First-principles data

According to DFT-PBE, NbMnP2 [P-3m1, #164] (at a pressure of 1.5 GPa) has a magnetization M of 0.5 μB/atom.

At the revPBE+D3(BJ) level, GaBNP [P-6m2, #187] shows a volume of 14 A^3/atom.

According to DFT-PBE, MoTaC2 [P4/mmm, #123] has a density of electronic states g(E) within roughly 0.2 eV on either side of the Fermi level of 0.472 states/eV per atom, a VRH shear modulus G of 193.4 GPa, an E_VRH of 484.7 GPa, a second-order elastic constant C11 of 579.3 GPa, a second-order elastic constant C12 of 251.6 GPa and a second-order elastic constant C13 of 153.3 GPa.

At the rigid-ion Morse (force field) level, ZnCaO2 [R-3m, #166] (ordered, space group R-3m, 38% unlike pairs) shows a volume of 11 A^3/atom.

According to r²SCAN+rVV10, NbMoReWS8 [Pmm2] (+2% biaxial strain in the (010) plane, other dimensions held) has a density of electronic states g(E) within roughly 0.4 eV on either side of the Fermi level of 0.305 states/eV per atom.

At the mBJ level, TaInO4 [Cmmm, #65] (constrained to the InVO4 lattice) shows a harmonic mean of the directional hole effective masses of 1.998 m0.

According to mBJ, AlB2N2P [Amm2, #38] has a theoretical minimum direct energy gap of 1.599 eV.

At the PET-OMat-S (machine-learned potential) level, HfZr2GeO8 [P-4m2] shows a volume of 11 A^3/atom.

According to DFT-PBEsol, LaTaO4 [Cmc21] (+3% shear strain between [100] and [010]) has a theoretical energy gap of 3.3 eV.

According to DFT-PBE, In2PSb [R3m] (at 6 GPa) has a volume of 28 A^3/atom.

According to DFT (LDA), TaSe2 [R-3m, #166] has a density of electronic states g(E) within roughly 0.2 eV on either side of the Fermi level of 0.511 states/eV per atom and a mean magnitude of the group velocity on the Fermi surface of 5.510 10⁵ m/s.

According to DFT-PBE, TiSrO3 [R3m, #160] (ε_biax = +2.25% in the (11-20) plane) (remark: doubtful: the cells may differ in a second way, such as a distortion that only some of them made, so their differences needn't come from the stated change) has a mean nearest-neighbour distance of 2.036 Å, a shortest bond length from O to its first coordination sphere of 1.868 Å, a maximum distance from O to its first-shell neighbors of 2.181 Å and a strain along the (11-20) plane normal of -1.072 %.